Computed values

La3In4Ge2 [C2/m] by DFT (r2SCAN) -> avg. NN distance at the In site (3 neighbors) 2.764 Å